| crystal | symmetry | theory | result |
|---|---|---|---|
| Rb2PH | Pnma | r2SCAN+rVV10 | electron effective mass along b 0.28 m₀; m_e* along c 0.36 m₀; electron effective mass along a 0.37 m₀ |
| Fr2PdPo2 | Immm, orthorhombic | r2SCAN+rVV10 | electron effective mass along a 0.37 m₀; electron effective mass along b 0.42 m₀; m_e* along c 1.6 m₀ |